Calculations on elpasolite Cs$_2$LiLaCl$_6$ with r2SCAN+rVV10 yield a net spin moment of 0.00 Bohr magnetons per atom.
Calculations on Ag$_3$Tl$_3$P$_2$ (silver thallium phosphide) in R-3m with r2SCAN+rVV10 yield a net spin moment of 0.00 Bohr magnetons per atom.
Calculations on Ba$_3$Fe$_2$O$_6$ (barium iron oxide) in I4/mmm with r2SCAN yield a net spin moment of 0.00 Bohr magnetons per atom.
Calculations on BaSe$_2$S in P-42$_1$m with r2SCAN+rVV10 yield a net spin moment of 0.00 Bohr magnetons per atom.
Calculations on Sc$_5$HfN$_4$ (scandium hafnium nitride) in C2/m with r2SCAN+rVV10 yield a net spin moment of 0.00 Bohr magnetons per atom.
With PBEsol, we obtain for In3Te2Se2 in R-3m a net spin moment of 0.00 Bohr magnetons per atom.
With r2SCAN, we obtain for Sc$_3$AlC$_2$ (scandium aluminum carbide) in P6$_3$/mmc (remark: the magnetic order is undecided) a net spin moment of 0.17 Bohr magnetons per atom.
Calculations on intermetallic Sc$_2$OsAu in Fm-3m with r2SCAN+rVV10 yield a net spin moment of 0.00 Bohr magnetons per atom.
With r2SCAN+rVV10, we obtain for Pb$_{15}$CuS$_{48}$ (lead copper sulfide) in Cm (remark: the magnetic order is undecided) a net spin moment of 0.02 Bohr magnetons per atom.
Calculations on Y3Te4 in C2/m with r2SCAN+rVV10 yield a net spin moment of 0.00 Bohr magnetons per atom.
With r2SCAN, we obtain for intermetallic CaLaPt in Pnma a net spin moment of 0.00 Bohr magnetons per atom.
Calculations on NaTaSiO5 in C2/c with r2SCAN yield a net spin moment of 0.00 Bohr magnetons per atom.
With r2SCAN+U+rVV10, we obtain for Cu$_7$TiV$_8$O$_{32}$ (copper titanium vanadium oxide) in P1 (remark: the magnetic order is undecided) a net spin moment of 0.02 Bohr magnetons per atom.
With r2SCAN+rVV10, we obtain for Li$_3$Sc$_5$S$_8$ (lithium scandium sulfide) in R-3m a net spin moment of 0.00 Bohr magnetons per atom.
With r2SCAN, we obtain for intermetallic Y$_2$Co$_3$Ga$_9$ in Cmcm a net spin moment of 0.00 Bohr magnetons per atom.
With r2SCAN, we obtain for MnInO3 in P63/mmc (remark: the magnetic order is undecided) a net spin moment of 0.00 Bohr magnetons per atom.
Calculations on In$_2$SnSe (indium tin selenide) in I-42d with r2SCAN+rVV10 yield a net spin moment of 0.00 Bohr magnetons per atom.
With HSE06, we obtain for TlAgHgSe$_3$ (thallium silver mercury selenide) in Cm a net spin moment of 0.00 Bohr magnetons per atom.
Calculations on Ba2P2TeO9 in P-1 with r2SCAN yield a net spin moment of 0.00 Bohr magnetons per atom.
With r2SCANh, we obtain for Sn$_7$RuO$_{16}$ (tin ruthenium oxide) in R-3 a net spin moment of 0.00 Bohr magnetons per atom.
With r2SCAN+rVV10, we obtain for NaGaSi$_2$O$_6$ in C2/c a net spin moment of 0.00 Bohr magnetons per atom.
Calculations on intermetallic Sr$_2$Pt$_2$Cd in Immm with r2SCAN yield a net spin moment of 0.00 Bohr magnetons per atom.
Experimentally, Ag2NiAlF7 (Imma) has a saturation moment per atom of 0.00755 μB (spontaneous moment, extrapolated to 0 K, magnetisation). Calculations on weberite-type Ag$_2$NiAlF$_7$ with r2SCAN+U yield a net spin moment of 0.00 Bohr magnetons per atom.
With PBEsol, we obtain for Ti2GaC MAX phase in P63/mmc a net spin moment of 0.00 Bohr magnetons per atom.